DFT results

formula, symmetry, system, functional, remark, result
AlI3 adsorbed on Al/Ir-terminated IrAl(110) precovered with 15.6 Ir per nm², -, 1.02 nm² cell, rev-vdW-DF2, this method missed its lab check on clean surfaces; a bond is so stretched that an adsorbate may be little more than its pieces; an adsorbed state may be short-lived; it may split as it lands, binding energy to the surface (negative if bound) -3.73 eV
cubic OsAl, Pm-3m, "neutral Al vacancy (VAl), rich limits set by the pure elements or spontaneous vacancies, ignoring other compounds", PBEsol on r2SCAN geometries, not checked against measurements; the vacancy reconstructs, formation energy in the Os-rich limit 2.31 eV; formation energy in the Al-rich limit 3.01 eV
Ga in place of one Ti atom 2.2 Å below the TiN(100) surface, -, -, r2SCAN+rVV10 on rescaled rev-vdW-DF2 geometries, the same calculation in rev-vdW-DF2 missed its lab check on pure metals, "substitution energy of Ga for Ti (Ga referenced to gas-phase GaH3 minus 3/2 H2, Ti to solid Ti) 2.95 eV; E_seg (vs. equivalent site 4.2 Å deep, negative when this site is preferred) 0.12 eV"
cubic yttrium oxide, Ia-3, "Ni dopant on an Y site (NiY), on the Y site with 6 O neighbours at a mean 2.28 Å, net spin 2 μB at charge -1 and 1 μB at charge -2, in a metastable form at charge -1", HISS, one vibration describes it poorly; such values missed their lab check, "mean number of phonons emitted (Huang–Rhys factor) on relaxing in charge state -1 from the charge -2 geometry 75; ħω_eff, charge state q = -1, along the -1/-2 configuration coordinate 19 meV; mean number of phonons emitted (Huang–Rhys factor) on relaxing in charge state -2 from the charge -1 geometry 69; ħω_eff, charge state q = -2, along the -1/-2 configuration coordinate 22 meV"
the gas-phase reaction [Li(OtBu)]2 → 2 Li(OtBu), -, -, a collision-limit estimate on ωB97M(2)//PBE0-D3(BJ), not checked against measurements, upper bound on log10(k∞/s⁻¹) at 200 °C -8.3; upper bound on log10(k∞/s⁻¹) at 300 °C -3.6; upper bound on log10(k∞/s⁻¹) at 400 °C -0.4
diamond (carbon), -, "Mg–O defect pair (MgC–OC), in its lowest form at each charge", HSE, -, "lowest principal value of the force dipole tensor at defect charge q = -2, Fermi level at the top of the valence band (positive when it dilates the crystal) 18.3 eV; intermediate principal double-force moment of the defect (elastic dipole, positive = expansive), charge -2, Fermi level at the top of the valence band 29.5 eV; highest elastic dipole principal value for the defect with charge -2, Fermi level at the top of the valence band (expansion positive) 60.9 eV"
OH/Si(111) at 1 ML coverage (one OH atop each surface Si), -, "band of the rock of CH3 bonded to Si (the highest in wavenumber of 3 such; 3 modes per cell) at the reacting site after the step O-H* + SiMe3(NMe2) → O-SiMe3* + HNMe2, 1.2 nm² cell", rev-vdW-DF2, not checked against measurements; an idealized termination; the product may have lower forms, IR intensity per cell from the dynamic dipole normal to the surface 47 km/mol
w-AlN with 25% of the cation sites occupied by Mg and 25% by Zr (dopants in every other c-plane only), -, "stress-free, Al24Mg12Zr12N48 cell, lowest unconstrained path found for polarization reversal in 48 formula units", r2SCAN+rVV10, -, cell volume per cation at the saddle point 23.52 Å³; (c/a)_TS 1.333; theoretical band-gap energy (at the transition state) 2.33 eV
zinc-blende GaP, F-43m, "Mg on Ga's site next to a vacancy of P, charge +1, spin 1/2, about C3v symmetry", HSE, this charge is never the stable one, total spin population on the Ga atoms 0.63 electrons; total spin population on the Mg atoms 0.15 electrons; total spin population on the P atoms 0.22 electrons
"*NH3 → *NH2 + *H on CH2CHCHCH2*-precovered Mo(110), 1.8 CH2CHCHCH2* nm⁻²", -, 1.12 nm² cell, harmonic transition-state theory on optB88-vdW//rev-vdW-DF2, the same calculation in rev-vdW-DF2 missed its lab check on clean surfaces' barriers; the layer has a lower arrangement that the search missed, "log₁₀ of the forward rate constant kf (s⁻¹) at 200 °C 6.0; log₁₀ of the forward rate constant kf (s⁻¹) at 300 °C 7.1; log₁₀ of the forward rate constant kf (s⁻¹) at 400 °C 7.9; log10 of the reverse rate coefficient in s⁻¹ per surface site at 300 °C, for unit coverages of the reacting species -2.6"
adsorbed HCHO → adsorbed CH2 + adsorbed O on Ir(111) bearing 2.5 Me-amd ligands per nm², -, "1.61 nm² cell, Me-amd: N,N'-dimethylacetamidinate", RPBE//rev-vdW-DF2, any barrier to entering the layer is left out, "Ea,app (from the gas-phase reactant) 0.83 eV"
Ti-segregated Ir(111)/TiN(001) coincidence interface, -, "most stable site, one solute atom per 1.02 nm², matched at 16:11 surface cells, rotated by 4.3°, TiN strained by 3.6% and 0.3%", r²SCAN, "an idealized interface, with no sites tried inside the TiN", shortest Ti-N distance from the solute 2.16 Å; shortest Ti-Ir distance from the solute 2.70 Å; Bader charge on the Ti solute atom 1.65 e; Hirshfeld magnetic moment on the Ti solute atom 0.00 μB; V_Vor(Ti solute) 14.4 Å³
a-InGaZnO (In:Ga:Zn = 1:1:4), -, "Zn atom (neighbours O at 1.89, 2.01 and 2.46 Å; nearest metal Zn at 2.87 Å; 1.51 Å from the defect) with the most spin in its sphere at an O vacancy with one H 2.2 Å away (charge 0; as H on metal; the missing O was bonded to 4 Zn; the metals nearest to the vacant site are Zn at 1.5 Å, Zn at 2.3 Å, Zn at 2.9 Å, Zn at 3.1 Å and Zn at 3.2 Å)", LAK on r2SCAN geometries, not checked against measurements; a learned potential made the glass; it may ionize in a larger cell; the isotropic part lacks core polarization; this form is never the stable one in HSE06, isotropic ⁶⁷Zn hyperfine coupling constant 585 MHz; principal ⁶⁷Zn HFCC (smallest in magnitude) 575 MHz; ⁶⁷Zn hyperfine principal value (intermediate in magnitude) 577 MHz; largest-magnitude ⁶⁷Zn A-tensor principal component 605 MHz
homogeneous gas reaction in which Ru(CO)3 oxidatively adds PH3 to afford RuH(PH2)(CO)3, -, -, PBE0-D3(BJ)//ωB97X-D3(BJ), the same calculation in ωB97M-V missed its lab check on transition metals' reaction enthalpies, ΔHr(T = 298 K) -168.9 kJ/mol
slab of hexagonal wurtzite Ga0.67Sc0.33N(0001) in contact on both sides with the (0001) surface of short-circuited rhenium electrodes, -, "8 cation planes thick, ordered alloy with zigzag chains of the rarer cation, hcp Re strained to fit the film, single domain", PBEsol with a finer k-mesh on r2SCAN+rVV10 geometries, the same calculation in r2SCAN+rVV10 missed its lab check; an interface reacted; includes any change in the interface's bonding, n-type Schottky barrier for P away from the electrode relative to P toward it -0.10 eV
hydroxylated anatase TiO2(001) surface (4.7 terminal OH/nm²), -, "O atom (bonded to C, and to Ti of the surface) of intact adsorbed MeCHO, coverage 0.78 per nm²", r2SCAN+rVV10, "the real surface's full reconstruction is left out; at best metastable, as a reacted form is lower", length of the O–C bond 1.22 Å; interatomic distance of the O-Ti bond (adsorbate to substrate) 2.30 Å; vertical distance above the highest heavy atom of the adsorbate-free surface 0.5 Å